DFT results

We ran HSE06+D3(BJ) on SiCl2F3I (space group Cmce) (at 1 GPa) and found that its calculated VBM–CBM gap is 3.44 eV. When PbClI (space group Pnma) is calculated with GW (G₀W₀@PBE), the calculated VBM–CBM gap is 3.45 eV.